Rb2GaScO4 [P2/m] was studied in MACE-MPA-0 (machine-learned potential), where its bulk modulus B<sub>0</sub> equals 94 GPa.